| Crystal | Symmetry | System | Theory | Remark | Surface energy σ [J m⁻²] |
|---|---|---|---|---|---|
| Sc2B3C | Cmcm | (111) surface | r²SCAN | - | 1.92 |
| (0001)-oriented Th₂N₂ClF surface | R-3m | - | r²SCAN+rVV10 | - | 0.19 |
| (100)-oriented Zr₆GeSb surface | P-4 | - | r²SCAN | - | 1.55 |
| Cr4Nb9S16 | C2 | (20-1) surface | r²SCAN | - | 1.07 |
| (001)-oriented beryllium fluoride surface | Cm | - | r²SCAN+rVV10 | - | 0.34 |
| (110)-oriented Ti₈Co₁₅Si₈ surface | F-43m | - | r²SCAN | - | 2.38 |
| Pb2PtHfSn2O12 | P2/c | (010) surface | r²SCAN | - | 1.16 |
| LiCa7Mg15GaO24 | P3m1 | (10-13) surface | r²SCAN | may be polar | 1.24 |
| (COS)(CO2)7 | R3 | (01-12) surface | r²SCAN+rVV10 | - | 0.10 |
| (10-12)-oriented Ni2In-type dicobalt germanide surface | - | - | r²SCAN | perhaps lowered by a distortion | 1.34 |
| Ta2FeOsAl2 | P21/m | (10-1) surface | r²SCAN | - | 2.61 |
| CsNbTeO6 | P4122 | (111) surface | r²SCAN | may be polar | 1.12 |
| Th2TaVN6 | P21/c | (100) surface | r²SCAN | - | 1.35 |
| Mg5Rh4Hg2 | R-3m | (11-20) surface | r²SCAN | - | 1.27 |
| (100)-oriented Zn₁₃Ga₂O₁₆ surface | I4/mmm | - | r²SCAN | - | 0.83 |
| CsNaTl6Sr12O16 | P3m1 | (11-20) surface | r²SCAN+rVV10 | - | 0.79 |
| (101)-oriented actinium oxide surface | P2₁/m | - | r²SCAN+rVV10 | - | 0.81 |
| (311)-oriented Zr₃RuOs₂B₃ surface | Pmma | - | r²SCAN | - | 2.73 |
| W8O25 | P-4 | (111) surface | r²SCAN | - | 0.68 |
| (10-16)-oriented Sc₃Hf₂B₄N₃ surface | P6₃mc | - | r²SCAN | - | 2.69 |
| Ti2CoBeAl2 | Cmcm | (101) surface | r²SCAN | - | 2.01 |
| (11-1)-oriented Rb₂SiBr₄ surface | P2₁/m | - | r²SCAN | - | 0.09 |
| (001)-oriented NaNi₂AlO₆ surface | C2/m | non-spin-polarized | r²SCAN | may be polar | 1.08 |
| (11-1)-oriented AuVO₄ surface | C2/c | - | r²SCAN | - | 0.39 |